Crystal; Space group; Functional; Electronic density of states at the Fermi level N(E_F) [per eV per atom]
Al3GaMg2; R-3m; r²SCAN; 0.33
V3SiC; Cmcm; r²SCAN; 0.58
La3Mg3Pd2Au; P-62m; r²SCAN; 0.67
Pt3Ni4V2; P-1; r²SCAN; 1.01
AuNb5Ta4; P4/mmm; r²SCAN; 1.06
AlInCu6; Pmm2; r²SCAN; 0.31
Ti2ZrGe; Cmcm; r²SCAN; 0.92
AlNiFe2; Immm; r²SCAN; 0.52
Mg2Sr3As4; C2/m; r2SCAN+rVV10; 0.082
CaPd2Al; R-3m; r²SCAN; 0.42
C36 Zn2Ta; P6_3/mmc; r²SCAN; 0.30
TaNb3Ru4; P4/mmm; r²SCAN; 0.87